[GAM] Ta2Nb5 (space group I4/mmm): DOS within ~0.4 eV of EF = 1.401 states/eV per atom
[hybrid DFT (HSE06)] (10-10)-oriented Hf4CN3 surface (space group P-3m1), 10.9 Å film: vacuum work function = 3.39 eV
[optB86b-vdW] Hf2ZrS3Se3 (space group P31m), atomically thin sheet, 1 layer (remark: doubtful: it includes the strain energy of another functional's geometry): heat of formation = -1.46 eV per atom
[PET-OMAD-S (machine-learned potential)] MgLa2CoC (space group P4/mmm), P substitutional on C (P_C), 1 in 6: substitution energy E_sub = -1.73 eV
[hybrid DFT (HSE06)] CaLa2Te3 (space group P-3m1), neutral La-on-Ca antisite defect (La_Ca), 24-atom cell, from the pure elements (remark: doubtful: it includes the strain energy of another functional's geometry): formation energy = 0.12 eV
[DFT (r2SCAN)] Ag5Cu4 (space group I4mm), neutral Ag vacancy (V_Ag) (site 1 of 5), 36-atom cell: DOS within ~0.4 eV of EF = 0.278 states/eV per atom
[DFT (r2SCAN)] YFe4Ni8 (space group C2/m), neutral Ni vacancy (V_Ni) (10-fold site), 26-atom cell: average outward displacement of the defect's nearest neighbors = -0.004 Å, maximum change in position of a host atom = 0.109 Å
[hybrid DFT (HSE06)] GeSe, Al substituting for Ge in a sheet, 3.7% Al (remark: doubtful): IP = 5.11 eV